Computed values

Sn₂PtS₆ [C2/m], ultrathin sheet, number of layers: 1
functional: r2SCAN+D3(BJ)
energy of formation: -0.52 eV per atom

V₆Ga₂C [I4/mmm]
functional: PBEsol
energy of formation: -0.32 eV per atom